{"formula": "Pb2ZrTiO6", "sg": "R3m", "case": "p-type transport", "xc": "HSE06+SOC", "highest power factor over relaxation time (300 K) [×10¹⁰ W/(m K² s)]": 13, "highest power factor over relaxation time (600 K) [×10¹⁰ W/(m K² s)]": 33, "highest power factor over relaxation time (900 K) [×10¹⁰ W/(m K² s)]": 52}
{"formula": "parkerite-type Pd3Bi2Se2", "xc": "HSE06+SOC", "undoped Seebeck coefficient (third, 300 K) [μV/K]": -2, "undoped Seebeck coefficient (third, 600 K) [μV/K]": -2, "undoped Seebeck coefficient (third, 900 K) [μV/K]": -1}